HSE06 on r²SCAN geometries run on GaAs (space group F-43m), Zn on Ga's site at the Ga core of the Lomer edge dislocation, Burgers vector 1/2⟨110⟩, line along ⟨110⟩, glide plane (001), core structure: 5/7 ring, one defect per 16.0 Å of line (remark: the same calculation in r2SCAN missed its lab check in Si; may be much too strong, as the cell's other dislocations add to the shear; includes the potential of a charged line, which depends on the cell; the crystal between the cell's cores is strongly sheared) finished: Eb to the dislocation (q = -1, Eb > 0 attractive) = 0.08 eV
HSE06 on r²SCAN geometries run on silicon (space group Fd-3m, #227), Mn interstitial at the 90° Shockley partial dislocation, Burgers vector 1/6⟨112⟩, line along ⟨110⟩, glide plane (111), core structure: glide set, with the single-period reconstruction, one defect per 15.4 Å of line (remark: the same calculation in r2SCAN missed its lab check; the clean core has a lower form, which was corrected for) finished: binding energy to the dislocation (positive = attractive) at a Fermi level 0.1 eV above the VBM = 0.20 eV, binding energy to the dislocation (positive = attractive) at a Fermi level 0.98 eV above the VBM = 0.72 eV
r²SCAN run on silicon carbide (space group P63mc, #186), interstitial boron at the basal 90° Shockley partial with an silicon core, 4H polytype, Burgers vector 1/3⟨1-100⟩, line along ⟨11-20⟩, glide plane (0001), core structure: glide set, with the single-period reconstruction, one defect per 12.3 Å of line (remark: this method missed its lab check in Si) finished: binding energy to the dislocation (positive = attractive) at a Fermi level 0.51 eV above the VBM = 2.46 eV, binding energy to the dislocation (positive = attractive) at a Fermi level 2.07 eV above the VBM = 4.53 eV